{"formula": "RhSn2 intermetallic", "sg": "I4/mcm, no. 140", "case": "-1% equibiaxial strain in (110)", "xc": "MACE-MPA-0 (machine-learned potential)", "energy relative to the unstrained cell [meV/atom]": 2.729, "mean in-plane stress, positive in tension [GPa]": -2.224}
{"formula": "CoNi3Al4 intermetallic", "sg": "Pmmm, no. 47", "case": "+1% equibiaxial strain in (100)", "xc": "MACE-MPA-0 (machine-learned potential)", "energy relative to the unstrained cell [meV/atom]": 1.422, "mean in-plane stress, positive in tension [GPa]": 1.923}